First-principles data

1. Sc5PSe4 [I4/m]: SG4 volume 19.3 Å³ per atom
2. rhombohedral Co₂CrGaO₆ [R3, rhombohedral]: PBEsol largest spin moment on one atom 2.532 μB, median energy of the optical transitions 1.321 eV
3. tetragonal Sc₄Au₃Cu [P4/mmm, tetragonal], ε_biax = -0.75% in the (001) plane: MACE-MPA-0 (machine-learned potential) volume 19.0 Å³ per atom
4. tetragonal BaMgNi₅P₂ [P4/mmm, tetragonal], +0.5% [110] uniaxial strain: PBEsol+DMFT largest lasting moment of a d shell in the paramagnet 0.104 μB, largest instantaneous moment of a d shell 0.973 μB, mass enhancement of the quasiparticles 1.373
5. V3NiN [Pm-3m]: LDA volume 11.0 Å³ per atom
6. NiGaSe2 [Fdd2]: r2SCAN lattice constant a 7.797 Å, lattice constant b 7.804 Å, lattice constant c 10.98 Å, density 5.693 g/cm³, mean distance to the nearest neighbour 2.350 Å
7. orthorhombic Sn₂Pb₂GeSTe₄ [Imm2, orthorhombic], ε_biax = -1% in the (001) plane: HSE06@PBE theoretical smallest direct gap 0.927 eV
8. triclinic C₇H₆N₄S [P1̄, triclinic]: DD-RSH-CAM theoretical smallest direct gap 4.432 eV
9. orthorhombic Hf₂SnO [Fdd2, orthorhombic], pressurized to 8 GPa: vdW-DF2 theoretical band gap 0.00 eV
10. Mn2FeCoC4 [I-4]: HSE06 (remark: doubtful) volume 10.3 Å³ per atom
11. Pb3GeS2SeTe [I4mm]: PET-MAD-S 1.6 (machine-learned potential) (remark: without LO-TO splitting) highest zone-center phonon 245 cm⁻¹
12. rhombohedral TiCo₂Al₂ [R3m, rhombohedral], -2% [0001] uniaxial strain: MS0 theoretical band gap 0.00 eV
13. monoclinic NaBiS₂ [Cm, monoclinic]: PBEsol electron effective mass 0.65 electron masses
14. rhombohedral MgAl₂HfO₆ [R3, rhombohedral]: DD-PBE0 theoretical smallest direct gap 7.925 eV
15. CdAlSbTe [R3m]: PBEsol formation energy -0.24 eV per atom
16. orthorhombic BrI [Cmcm, orthorhombic], initial space group Cmcm: r2SCAN+D3(BJ) theoretical band gap 1.28 eV
17. monoclinic CdHg₃Mg₄S₂Se₆ [Cm, monoclinic]: N12-SX theoretical band gap 1.18 eV
18. Mg2Ge2SbPAs2 [P1]: HSE06 theoretical band gap 1.36 eV
19. orthorhombic SnHg₃S₄ [Pmm2, orthorhombic]: SevenNet-0 (machine-learned potential) formation energy -0.16 eV per atom
20. cubic TiAuNiGa [F4̄3m, cubic], using the TiPdNiGa cell parameters: PBEsol density of states within about 0.2 eV of the Fermi level 0.581 states/eV per atom, mean Fermi velocity 3.951 10⁵ m/s, largest spin moment on one atom 0.000 μB
21. Co5Ir [P4/mmm], -1.5% biaxial strain in the (001) plane: PBEsol volume 11.0 Å³ per atom
22. tetragonal AgAl₂Se₄ [P4̄2m, tetragonal]: PBEsol elastic constant C33 53.95 GPa, elastic constant C44 15.42 GPa, Poisson's ratio (Hill average) 0.344, longitudinal speed of sound in a polycrystal 3.520 km/s, transverse speed of sound in a polycrystal 1.716 km/s, elastic Debye temperature 197.7 K
23. tetragonal CaPt₂ZnSn [P4/nmm, tetragonal]: PBEsol volume 19.7 Å³ per atom
24. monoclinic Ag₂HfSe₃ [C2/m, monoclinic], pressurized to 2 GPa: HSE06 theoretical smallest direct gap 1.554 eV